With r2SCAN with HSE06 band edges, we obtain for Pb on Bi's site in Bi12SnO20 in I23 an emission linewidth at 300 K for electron capture by the 0 charge state of 0.55 eV.
Calculations on an Al-on-Cu antisite defect in alpha-cuprous tetrachloroaluminate with r2SCAN with HSE06 band edges (remark: further charges may be stable) yield an emission linewidth at 300 K for electron capture by the +1 charge state of 0.69 eV.
With r2SCAN with HSE06 band edges, we obtain for a native vanadium interstitial in brannerite-type cadmium metavanadate (remark: further charges may be stable) a 300 K emission peak width (FWHM) for capture of a VBM hole by the +3 charge state of 0.58 eV.
Calculations on Se vacancy in La4Si2O7Se3 in I41/amd (site 4a at 0 0.75 0.12) with r2SCAN with HSE06 band edges (remark: further charges may be stable) yield a 300 K emission peak width (FWHM) for capture of a VBM hole by the +1 charge state of 0.49 eV.
With DD-RSH-CAM, we obtain for Sb replacing Ga in zinc-blende gallium monoarsenide a 300 K emission peak width (FWHM) for capture of a VBM hole by the +1 charge state of 0.30 eV.
Calculations on Na replacing Ca in aragonite calcium carbonate with r2SCAN with HSE06 band edges (remark: further charges may be stable) yield an emission linewidth at 300 K for electron capture by the 0 charge state of 0.75 eV.
Calculations on a native Si interstitial in Cu2Se3Si in Cc with r2SCAN with HSE06 band edges (remark: further charges may be stable) yield an emission linewidth at 300 K for electron capture by the +2 charge state of 0.29 eV.
With r2SCAN with HSE06 band edges, we obtain for O replacing N in CrN3Sr2 in P-1 (2i Wyckoff site with reduced coordinates (0.4, 0.84, 0.91)) a 300 K emission peak width (FWHM) for capture of a VBM hole by the 0 charge state of 0.45 eV.
With r2SCAN with HSE06 band edges, we obtain for a vacant O site in Al2Ge2O7 in C2/c (reduced coordinates (0, 0.67, 0.25), position 4e) a 300 K emission peak width (FWHM) for capture of a VBM hole by the -1 charge state of 0.72 eV.
With r2SCAN+rVV10 with HSE06 band edges, we obtain for a vacant S site in S5SeSr6 in C2/m (4g site at (0, 0.33, 0)) (remark: further charges may be stable) an emission linewidth at 300 K for electron capture by the +2 charge state of 0.39 eV.
Calculations on Si replacing N in Hf2N2O in P1 (position 1a, x/a = 0.98, y/b = 0.2, z/c = 0.92) with r2SCAN with HSE06 band edges (remark: further charges may be stable) yield a 300 K emission peak width (FWHM) for capture of a VBM hole by the -1 charge state of 0.53 eV.
Calculations on Fe on Te's site in Bi6TeO12 in R-3 with r2SCAN+rVV10 with HSE06 band edges (remark: further charges may be stable) yield an emission linewidth at 300 K for electron capture by the -2 charge state of 0.61 eV.
With DD-RSH-CAM, we obtain for interstitial Mg in B-Ta2O5 in C2/c (remark: further charges may be stable) a 300 K emission peak width (FWHM) for capture of a VBM hole by the +1 charge state of 0.65 eV.
Calculations on Y on Au's site in YAuS2 in R-3m with r2SCAN+rVV10 with HSE06 band edges (remark: further charges may be stable) yield an emission linewidth at 300 K for electron capture by the +2 charge state of 0.44 eV.
With r2SCAN with HSE06 band edges, we obtain for Sb replacing Sn in As3Be2PSn2 in C2 a 300 K emission peak width (FWHM) for capture of a VBM hole by the 0 charge state of 0.24 eV.
Calculations on a vacant Se site in ordered MgSe0.2S0.8 in I4/mmm with r2SCAN with HSE06 band edges (remark: further charges may be stable) yield a 300 K emission peak width (FWHM) for capture of a VBM hole by the +1 charge state of 0.52 eV.